Computed values

Cu₈Sn₃ intermetallic in C2/m, #12
functional: GGA-PBEsol
ρ_calc: 9.186 g/cc
mean NN distance: 2.647 Å
a-axis length: 8.464 Å
unit cell dimension b: 3.772 Å
unit-cell edge length c: 10.05 Å
∠(a, c) of the conventional cell: 103.0 degrees

InSiTe₃, 2D form, both in-plane lattice constants changed by +1.5%
functional: GW (G₀W₀@r2SCAN)
calculated direct band gap: 1.985 eV